Computed values

Task: estimate the rev-vdW-DF2 result for the reaction Ru(chd)* + O* → Ru* + cyclo[CH(O)CH2CH2CHCHCH]* on Ru(0001) (chd: 1,3-cyclohexadiene) (remark: this method missed its lab check).
Answer: reaction barrier referenced to the separately adsorbed reactants 2.16 eV

Task: estimate the optB88-vdW//rev-vdW-DF2 result for the step in which adsorbed Rh(CH2CHCH2)3 and adsorbed H react to give adsorbed Rh(CH2CHCH2)2 and adsorbed CH3CHCH2 on Rh(211) (remark: the same calculation in rev-vdW-DF2 missed its lab check; the saddle is only one stage's, and another may be higher; DFT didn't follow the whole path).
Answer: reaction barrier referenced to the separately adsorbed reactants 1.13 eV

Task: estimate the optB88-vdW//rev-vdW-DF2 result for the step in which adsorbed H2O and adsorbed Cl react to give adsorbed HCl and adsorbed OH on Mo(110) (remark: the same calculation in rev-vdW-DF2 missed its lab check; the saddle is mainly another motion than the bond's breaking).
Answer: reaction barrier referenced to the separately adsorbed reactants 1.29 eV

Task: estimate the RPBE//rev-vdW-DF2 result for the surface reaction Al(CH3CH(CH2)CH3)3Cl(ads) + Rh(PF3)2(ads) → Al(CH3CH(CH2)CH3)2Cl(ads) + Rh(CH3CH(CH2)CH3)(PF3)2(ads) on RhAl(110) with Al/Rh termination.
Answer: reaction barrier referenced to the separately adsorbed reactants 1.45 eV